Within r2SCAN+rVV10, the (110) surface of HoYCl6 (holmium yttrium chloride) (F222, No. 22) is found to have an adsorption energy of CO by the try's functional of -0.68 eV.